First-principles data

Compound; Space group; Case; Theory; Remark; Volume [Å³/atom]
KO3At; No. 161; -; HSE06; -; 17
Rb3K3Hg3Te2Se; Imm2; at 4 GPa; SevenNet-l3i5+D3(BJ) (machine-learned potential); doubtful: it relaxed to a cell whose proportions differ from the given one's by over 8%; 30
GaRhHf2; No. 123; -; PBEsol; -; 17
AlGa2In4AsSb6; No. 8; -; HISS; -; 31
SnZrHfC; No. 164; -; HSEsol; -; 17
BiBaLi2P; No. 107; -; r²SCAN; -; 24
GaLaAgCa; No. 216; -; PBEsol; -; 25
Y2Se3; No. 164; -; LDA; -; 25